Simulation summary

| compound | space group | case | theory | ground-state q_Bader(Hf) [e] | defect-induced change in the Bader charge on hafnium [e] |
|---|---|---|---|---|---|
| monoclinic HfO2 | P21/c | C on O's site next to Nb on Hf's site, charge -1, on the O site with 4 Hf at 2.14 to 2.25 Å, atom: Hf with 6 O at 2.05 to 2.27 Å and 1 C at 2.20 Å, 2.2 Å from the defect | r2SCAN | 2.54 | -0.11 |